Calculated properties

According to r2SCAN+D3(BJ)-ATM, the point defect Ti_In in chalcopyrite CuInTe2 (site fraction 1/10) has a substitutional energy of -0.08 eV.
At the r2SCAN+rVV10 level, the neutral point defect Se_Na (site 2 of 2) in Na2BeGeSe4 [I-4] (relative to the pure elements, supercell of 32 atoms) (remark: doubtful) shows an E_form of 4.10 eV.